Simulation summary

Q: What does DFT-r2SCAN give for a neutral molybdenum-site vacancy (VMo) (site 4 of 5) in Mo10Ta [No. 12] (simulation box of 33 atoms)?
A: The electronic DOS in a window of about ±0.4 eV centered on the Fermi energy is 0.602 states/eV per atom.